First-principles data

r2SCAN meta-GGA predicts that ordered SnGe1.5Si0.5N4 (Cm, no. 8) ((001)-plane biaxial strain: +1.5%, cell clamped out of plane) has a calculated direct band gap of 1.372 eV.
HSE06@PBE predicts that θ-Al2O3 (at 2.5 GPa) has a calculated direct band gap of 6.804 eV. As measured, Al2O3 (sapphire, R-3c) at ambient pressure has a band gap of 9.25 eV.
PBE0@PBE gives Ba2ZnBiSb (Ima2, no. 46) ((100) biaxial strain, ε = +2.4%) a calculated direct band gap of 1.568 eV.
revPBE predicts that Sr2OCl2 (Cmmm) (at 3 GPa) has a calculated direct band gap of 3.839 eV.